Crystal	Symmetry	System	Method	Donor level below the CBM [eV]	Acceptor level above the VBM [eV]	Deepest defect energy level (above the VBM or below the CBM, whichever is closer) [eV]	Formation energy of H_i⁺ at the VBM [eV]
CuAlSi₂P₄	I4̄	interstitial H atom (Hᵢ)	r2SCAN, against HSE06's band edges	0.52	1.12	0.52	0.85